First-principles data

Formula & Theory & C11 [GPa] & C12 [GPa] & C13 [GPa] & C22 [GPa] & C23 [GPa] & C33 [GPa] \\
\hline
manganese dicyanamide (MnC4N6) & r2SCAN & 6.4 & 5.2 & 8.7 & 13.9 & 12.9 & 113 \\